{"formula": "Cs₂PdSe₂", "sg": "Immm", "case": "fixed Cs₂PdS₂ cell", "xc": "RS-DDH+SOC", "calculated lowest direct bandgap [eV]": 2.713}
{"formula": "SnSi₇", "sg": "Cm", "xc": "PBEsol", "calculated lowest direct bandgap [eV]": 0.435}
{"formula": "Mg₂SSe", "sg": "I4̄2d", "case": "-3% biaxial strain parallel to (001), zero out-of-plane strain", "xc": "PBE0", "calculated lowest direct bandgap [eV]": 4.989}
{"formula": "lutetium sesquioxide (Lu₂O₃)", "sg": "P3̄m1", "case": "under 8 GPa", "xc": "HSE12+SOC", "calculated lowest direct bandgap [eV]": 6.327, "expt.": "Lu2O3 (cubic, Ia-3) at ambient pressure: band gap 5.8 eV"}
{"formula": "MgCd2S2Se", "sg": "I-4m2", "xc": "HSE06", "calculated lowest direct bandgap [eV]": 2.383}
{"formula": "wurtzite cadmium(II) telluride", "case": "under 8 GPa", "xc": "HSEsol", "calculated lowest direct bandgap [eV]": 2.006, "expt.": "CdTe (hexagonal, P63mc): optical gap 1.41 eV (SILAR-grown polycrystalline film, 272 nm thick, grain size about 22 nm)"}
{"formula": "BSi₂P", "sg": "I4̄2d", "case": "under 12 GPa", "xc": "HSE06", "calculated lowest direct bandgap [eV]": 0.865}
{"formula": "Ga₄TeSeS₂", "sg": "Cm", "case": "(100)-plane biaxial strain: -1%", "xc": "HSE06+D3(BJ)", "calculated lowest direct bandgap [eV]": 1.868, "E_strain [meV atom⁻¹]": 1.878, "mean in-plane normal stress in the tension-positive convention [GPa]": -1.284}
{"formula": "Cu2CaSiS4", "sg": "I-42m", "xc": "RS-DDH", "calculated lowest direct bandgap [eV]": 3.286}
{"formula": "Ga₄SiO₈", "sg": "C2/m", "case": "(001)-plane biaxial strain: +3%", "xc": "HISS", "calculated lowest direct bandgap [eV]": 5.305}
{"formula": "lithium caesium sulphate (CsLiSO₄)", "sg": "F4̄3m", "xc": "PBEsol", "calculated lowest direct bandgap [eV]": 5.406}
{"formula": "Na2TlInF6", "sg": "R3", "case": "+3% shear strain between [0001] and [11-20]", "xc": "CAM-B3LYP", "calculated lowest direct bandgap [eV]": 8.443}